First-principles data

LC-ωPBE-D3(BJ)/SMD//B3LYP-D4 run on Si–Si bond breaking by HF attack on SiH(SiH₃)₂-SiH₃ in water (cluster model for Si), 3 additional explicit water molecules, 1 M etchant, direct pathway without adduct formation (remark: this method missed its lab check; the change with temperature is unreliable) finished: log10 of the Eyring rate constant per bond (s⁻¹) at 80 °C and 1 M etchant = -7.9
DFT-r2SCAN run on N adatom on bcc W(110), one per surface cell, A = 114 Å² per surface cell finished: mean W-N bond length between added atoms and substrate = 2.02 Å
a collision-limit estimate on PBE0-D3(BJ) run on gas-phase reaction Rh(EtCp)(cod) → Rh(EtCp) + cod, cod: 1,5-cyclooctadiene (remark: not checked against measurements) finished: log10 of the upper-bound first-order rate constant (s⁻¹) in the high-pressure limit at 200 °C = -17.7, log10 of the upper-bound first-order rate constant (s⁻¹) in the high-pressure limit at 300 °C = -10.8, log10 of the upper-bound first-order rate constant (s⁻¹) in the high-pressure limit at 400 °C = -6.0
r²SCAN+rVV10 run on Si(100)-p(2×2) (clean, buckled dimers), band of the antisymmetric C-H stretch of CH3 bonded to N (the lower in wavenumber of 2 such; 2 modes per cell) at the reacting site after the step SiMe3(NMe2) → SiMe3* + NMe2*, computational cell 1.2 nm² in area (remark: not checked against measurements; this method's intensities are noisy on Si and Ge, and weak ones by twofold or more; the product may have lower forms) finished: surface-normal component of the infrared intensity per cell = 22 km/mol